| Compound | Space group | Method | Shear elastic modulus [GPa] | Elastic modulus [GPa] | Poisson's ratio | Density [g/cm3] | Inverse volume compressibility [GPa] | AU |
|---|---|---|---|---|---|---|---|---|
| Na3PaF8 | I4/mmm | DFT-r2SCAN | 24.5 | 62.9 | 0.29 | 4.72 | 48.8 | 0.86 |
| rhombohedral CaScSb2 | R-3m | r2SCAN+rVV10 | 17.4 | 47.1 | 0.35 | 4.81 | 52.3 | 7.2 |
| monoclinic Sc3OsC4 | C2/m | DFT-r2SCAN | 131 | 323 | 0.23 | 6.71 | 196 | 0.19 |
| Sc4NiIr2Zn | R-3m | DFT-r2SCAN | 52.4 | 139 | 0.33 | 8.53 | 137 | 0.39 |
| C3H5N3S | P21/c | r2SCAN+rVV10 | 4.8 | 12.7 | 0.31 | 1.47 | 11.2 | 4.2 |
| SrNiIr | Imma | DFT-r2SCAN | 47.3 | 125 | 0.33 | 10.5 | 118 | 0.17 |
| hexagonal PrPdP | P63/mmc | DFT-r2SCAN | 51.4 | 134 | 0.30 | 7.48 | 112 | 0.12 |
| monoclinic La2SiO5 | C2/c | DFT-r2SCAN | 33.1 | 84.3 | 0.27 | 4.93 | 56.4 | 2.1 |
| trigonal YAlTeO6 | P-31c | DFT-r2SCAN | 86.1 | 220 | 0.28 | 5.28 | 162 | 0.58 |
| cubic perovskite SrTaO3 | Pm-3m | DFT-r2SCAN | 88.3 | 231 | 0.31 | 8.02 | 201 | 1.2 |
| triclinic Zn2MnNbO6 | P1 | r2SCAN+U | 74.2 | 194 | 0.31 | 5.79 | 159 | 0.32 |
| cubic Ba12Au6Sb | Im-3 | DFT-r2SCAN | 6.8 | 18.1 | 0.33 | 6.32 | 17.8 | 0.75 |